Simulation summary

| compound | space group | case | method | remark | result |
|---|---|---|---|---|---|
| wolfram | No. 229 | N substituting for W in an off-center position | r2SCAN + defect scattering theory | spin-orbit coupling would change it | residual resistivity increase per at.% of defects, dilute limit 12.4 μΩ cm per at.% |
| wurtzite aluminium nitride | - | La substitutional on Al (LaAl) | r²SCAN | - | number of unpaired spins in charge state +1 1; number of unpaired spins in charge state 0 0.0 |
| Ru(0001) + 4.0 F nm⁻² (terrace) | - | etch step *RuO2 + *F → RuO2F(g) (the Ru is an adatom, and takes F from the terrace), lateral cell area of 1.01 nm² | RPBE//r2SCAN+rVV10 | not checked against measurements; a lower path may exist; a structure isn't fully relaxed; the products lie above the transition state; the saddle covers only part of the step | Ea from the initial state of the path 0.28 eV |
| gaseous MoMeF4⁺ | - | singlet, cation of: tetrafluoro(methyl)molybdenum | B2GP-PLYP-D3(BJ)//ωB97X-D3(BJ) | a ground state's spin is unsure | singlet–triplet splitting ΔEST (triplet minus singlet, no ZPE) 0.29 eV |
| Ca/W-codoped Hf0.5Zr0.5O2 in the antipolar Pbca phase, 6.25 cation% Ca and 6.25 cation% W | - | σ = 0, single SQS configuration, Hf14Zr14Ca2W2O64 | GGA-PBEsol | not checked against measurements | computed VBM–CBM gap (counting any defect levels) 2.54 eV |
| gaseous Co(CO)2(NO)(NCMe)⁻ | - | doublet, anion of: (acetonitrile)dicarbonyl(nitrosyl)cobalt | ωB97X-D3(BJ) | the ion is at best metastable | Hirshfeld spin population on the nitrosyl ligand 1.46; Hirshfeld spin population on the acetonitrile ligand 0.03 |
| dicobalt hexacarbonyl tert-butylacetylene adsorbed on amorphous SiO2 with 4.1 OH per nm² | - | coverage 0.69 × 10¹⁴ cm⁻², molecular state | RPBE-D3//r2SCAN+rVV10 | the same calculation in r2SCAN+rVV10 missed its lab check; one small patch, and a learned potential made the glass; the surface is metastable, as it has a lower form | Ead (negative values indicate attraction to the surface) -0.82 eV |
| (111) face of bare silver | - | ordered monolayer of the phosphonic acid C18H39O3P (R-PO(OH)2 → RPO3H* + ½ H2, R = octadecyl), 4.63 molecules/nm², 1 per cell | optB88-vdW on rev-vdW-DF2 geometries | not checked against measurements | monolayer formation energy per molecule from the uncoated substrate and the vapor (negative values favorable) -3.28 eV |
| the gas-phase dissociative electron attachment e⁻ + B(vinyl)Cl2 → B(vinyl)Cl⁻ + Cl | - | - | CCSD(T)//ωB97X-D3(BJ) | not checked against measurements; a ground state's spin is unsure | Eth (thermochemical, 0 K) 4.38 eV |
| appearance of O⁺ from gaseous SiH3OO under electron impact (co-products: SiH3O + 2 e⁻) | - | parent molecule: silylperoxyl radical | PBE0-D3(BJ)//ωB97X-D3(BJ) | not checked against measurements | Eth (thermochemical, 0 K) 16.49 eV |
| a-Al2O3 (7.2 OH/nm²) | - | reaction OH* + AcOH → OAc* + H2O (AcOH = acetic acid), lateral cell area: 1.11 nm² | HSE06-D3(BJ)//r2SCAN+rVV10 | r2SCAN+rVV10 missed its lab check on barriers; one patch of a glass that a learned potential made; the slab has a lower form | ΔETS (vs. separated reactants) -0.87 eV |
| amorphous mixed oxide of indium, gallium and zinc in the atomic proportions 4:2:3 | - | In atom (with a share of the trapped electrons; neighbours O at 2.10, 2.18, 2.21 and 2.22 Å; nearest metal Ga at 2.91 Å; 4.66 Å from the defect) at interstitial H (charge -1; as a hydroxyl; nearest metals Ga at 2.4 Å, Zn at 2.5 Å, Ga at 2.8 Å, Ga at 2.9 Å and In at 3.0 Å) | r²SCAN | not checked against measurements; a learned potential made the glass; it may ionize in a larger cell; metals trap two of the electrons, and in HSE06 such forms are almost never as stable as charge +1; includes a lasting rearrangement of the glass; without the cell's charged background, about 0.2 eV higher per unit of positive charge; with the core hole its sign may differ | ΔEB(In 1s, initial state) with respect to the pristine-film In average -0.05 eV; ΔEB(In 1s, initial state) with respect to the same site in the defect-free cell 0.10 eV |
| amorphous In-Zn oxide (In:Zn = 1:3) | - | Zn atom (bonded to 4 O; 3.81 Å from the defect) at interstitial H (charge +1; as a hydroxyl; nearest metals Zn at 2.5 Å, Zn at 2.5 Å, Zn at 2.6 Å, Zn at 2.6 Å and Zn at 2.6 Å) | HSE06 on r2SCAN geometries | such values missed their lab check; a learned potential made the glass; includes a lasting rearrangement of the glass; the sign means little, as η is near 1 | ⁶⁷Zn quadrupolar coupling constant C_Q -24.6 MHz |
| gaseous SeH(vinyl) | - | - | PBE0-D3(BJ) | - | r(Se-H) between the central atom and the ligand 1.466 Å; r(Se-C) between the central atom and the ligand 1.889 Å; intrinsic atomic orbital partial charge on the central selenium 0.06 e; atoms-in-molecules (AIM) charge of the central Se atom 0.26 e |
| AsH3 over Ir(111) partly covered by a (2×2) O adlayer of one-quarter monolayer in fcc threefold hollows | - | coverage 0.98 × 10¹⁴ cm⁻², molecular state | vdW-DF2 | - | d_min(As_ads-Ir_surf) 2.49 Å |
| (11-20) 180° domain wall in wurtzite CuBr | - | armchair inversion domain wall, biaxial strain of +3% normal to the polar axis | r2SCAN+rVV10 | not checked against measurements; small changes of the gap are unreliable | computed VBM–CBM gap (of a single domain, on the supercell's k-mesh) 0.87 eV; computed VBM–CBM gap (with the walls, on the supercell's k-mesh) 0.90 eV; valence band edge relative to the single-domain value -0.06 eV; conduction band edge relative to a single domain's -0.03 eV |
| amorphous mixed oxide of indium, gallium and zinc in the atomic proportions 2:1:1 | - | Ga atom (bonded to 4 O at 1.82 to 1.96 Å), quenched structure 7, no defects | r2SCAN with semicore states | such values missed their lab check; a learned potential made the glass | ⁷¹Ga NMR quadrupolar coupling parameter C_Q 22.2 MHz |
| titanium monosilicide | No. 62 | migration of the B interstitial, highest-energy TS for 3D migration, B coordination: 3 Si + 2 Ti | r²SCAN | - | vibrational quantum of B for the lower of two modes orthogonal to the reaction coordinate (rigid host) 87 meV; higher vibrational energy ħω of B perpendicular to the migration path (host atoms fixed) 101 meV |
| OH/H-terminated Si(100)-(2×1) (one of each per dimer, all OH on the same side of the dimer row) | - | C atom (in a molecule with no bond to the surface; bonded to H and 2 O) of intact adsorbed HCOOH, coverage 0.85 × 10¹⁴ cm⁻² | HSE06 ΔSCF on r2SCAN+rVV10 geometries | at best metastable, as a reacted form is lower; less sure, as electrons probably drifted into a level that the hole pulls down; a charge-transfer final state, so the main line may lie higher | C 1s binding energy (referenced to the vacuum level of the adsorbate-free surface, calibrated to one measured line) 293.24 eV |
| WSi2 | I4/mmm | free-standing 1.65 nm diameter [100] nanowire, 51 atoms per repeat, as W17Si34 | RPBE on rescaled r2SCAN geometries | this method missed its lab check on elements' work functions | electron work function 4.46 eV |
| hcp Ru(0001) / I4/mmm Pt2Si(112) junction | - | ordered bottom → top, 15:4 lateral supercell, strained ≤1.9%, close-packed directions in parallel | RPBE | the same calculation in r2SCAN missed its lab check; an idealized interface | adhesion work of Pt2Si atop Ru 2.69 J m⁻² |
| moly disilicide | No. 139 | free-standing [001] nanowire (d = 1.28 nm), 75 atoms/cell, cell formula Mo25Si50 | RPBE on rescaled r2SCAN geometries | not checked against measurements | formation energy per atom relative to the parent bulk crystal at 0 K 0.556 eV per atom; surface excess energy based on nominal area at 0 K 2.09 J m⁻² |
| rutile TiO2 with 2 Al_Ti and 1 V_O per 8-f.u. cell | - | lowest-energy ordering sampled, (101) thin film, 50% of the misfit with MoO2 accommodated elastically, P1 structure, undistorted rutile axes | LDA | not checked against measurements; undoped rutile TiO2 comes out much too soft; includes local shifts around the defects | average polar displacement of Ti along a 0.049 Å; site-averaged Ti polar displacement δb 0.051 Å; c component of the average Ti polar displacement 0.042 Å; formal-charge ionic polarization 15.0 μC cm⁻² |
| amorphous InGaZnO4 (cooled at 270 K/ps) | - | Ga atom (bonded to 4 O; 2.58 Å from the defect) at interstitial H (charge -1; as a hydroxyl; nearest metals Zn at 2.5 Å, Ga at 2.6 Å, Zn at 2.6 Å, Ga at 2.8 Å and In at 2.8 Å) | HSE06 on r2SCAN geometries | such values missed their lab check; a learned potential made the glass; it may ionize in a larger cell; metals trap two of the electrons, and in HSE06 such forms are almost never as stable as charge +1 | ⁷¹Ga NMR quadrupolar coupling parameter C_Q -19.7 MHz |